Calculated properties

r2SCAN+SOC run on β-diniobium carbide (P-31m), Ce-on-Nb substitution, on 1 of 18 sublattice sites finished: average DOS within approximately ±0.4 eV of the Fermi level = 0.576 states/eV per atom
HSEsol+SOC run on LaIr2In2 (I4/mmm), (100) surface plane, 6.4-Å-thick slab finished: calculated band gap = 0.00 eV